- ZnPbRb2F6 (space group No. 225): DFT (r2SCAN) number of electrons in occupied 3d states per Zn atom 10, centroid of the occupied Zn 3d PDOS (E_VBM = 0) -3.88 eV, number of electrons in occupied 2p states per F atom 5.7, centroid of the occupied F 2p PDOS (E_VBM = 0) -3.33 eV
- tetrataenite (NiFe): DFT (r2SCAN) number of electrons in occupied 3d states per Fe atom 6.7, E_F-referenced center of mass of the occupied Fe 3d partial DOS -2.99 eV, number of electrons in occupied 3d states per Ni atom 8.8, E_F-referenced center of mass of the occupied Ni 3d partial DOS -2.33 eV
- CrY3C3 (space group No. 63): DFT (r2SCAN) number of electrons in occupied 4d states per Y atom 1.9, number of electrons in occupied 3d states per Cr atom 5.0, E_F-referenced center of mass of the occupied Cr 3d partial DOS -2.48 eV, number of electrons in occupied 2p states per C atom 3.3, E_F-referenced center of mass of the occupied C 2p partial DOS -2.50 eV
- ScCo (space group Pm-3m): DFT (r2SCAN) number of electrons in occupied 3d states per Sc atom 2.0, E_F-referenced center of mass of the occupied Sc 3d partial DOS -1.82 eV, number of electrons in occupied 3d states per Co atom 7.9, E_F-referenced center of mass of the occupied Co 3d partial DOS -1.80 eV